PET-OMat-S+D3(BJ) (machine-learned potential) run on trigonal Sr3Mg2Cu2As4 (P-3m1, trigonal) finished: compression modulus = 57 GPa
MACE-MPA-0 (machine-learned potential) run on rhombohedral Sc4PdNi2Cu (R-3m, rhombohedral) finished: softest optical mode frequency at q = 0 (negative if unstable) = 73.00 cm^-1
r2SCAN run on cubic CuCoP (F-43m, cubic) (remark: doubtful: a missing or small moment may come from starting with too little spin, or none) finished: DOS within ~0.2 eV of E_F = 0.774 states/eV per atom, average band velocity magnitude at E_F = 4.668 10⁵ m/s
PET-OMat-S (machine-learned potential) run on tetragonal Pt5AlSi (P4/mmm, tetragonal) finished: elastic constant C44 = 86.60 GPa, Poisson's ratio (Voigt–Reuss–Hill average) = 0.331, v_L (polycrystal) = 4.412 km s⁻¹, transverse elastic wave velocity in the polycrystal = 2.220 km s⁻¹, Debye characteristic temperature from elastic data = 297.8 K
PBEsol run on trigonal MgSnSeO6 (P312, trigonal) finished: static ε_r = 11.9
PBEsol run on tetragonal ordered Rb1.5K0.5Se (P-4m2, tetragonal) (remark: without LO-TO splitting) finished: top zone-centre optical mode = 117 cm^-1
r2SCAN run on InScMo2O8 (P-3m1) (remark: doubtful) finished: electron effective mass m* = 1.40 mₑ
HSE06 run on Cd2GeSiN4 (I-4) finished: theoretical band gap E_g = 2.53 eV
PET-OMat-S (machine-learned potential) run on hexagonal NbRuSi (P-6m2, hexagonal), +2% biaxial strain in the (10-10) plane finished: strain energy = 10.62 meV per atom, average in-plane stress (tensile positive) = 5.492 GPa
vdW-DF-cx run on tetragonal ordered CdS0.2Se0.8 (I-4, tetragonal) finished: electron effective mass m* = 0.07 mₑ
PET-OMat-S (machine-learned potential) run on Ta6Ag3Au (Amm2) finished: transverse elastic wave velocity in the polycrystal = 2.000 km s⁻¹, Debye characteristic temperature from elastic data = 255.6 K
PBEsol run on trigonal MgBi2O6 (P-31m, trigonal) finished: compression modulus = 104 GPa